DFT results

We ran r2SCAN+rVV10 on Zr2Ga3(011) (Fdd2, orthorhombic) and found that its surface energy σ is 2.07 J m⁻².